{"formula": "Mg5S4Te", "sg": "I-4m2", "case": "-2% (001) biaxial strain", "xc": "r2SCAN+D3(BJ)-ATM", "lowest optical phonon at the zone centre (negative if imaginary) [cm⁻¹]": 49.66, "mean electronic relative permittivity": 4.092, "long-wavelength refractive index (mean over directions)": 2.023, "birefringence (extraordinary less ordinary index)": 0.000}
{"formula": "Co2HfSi2", "sg": "I4/mmm", "case": "+2% (110) biaxial strain", "xc": "HSE06", "lowest optical phonon at the zone centre (negative if imaginary) [cm⁻¹]": 123.4}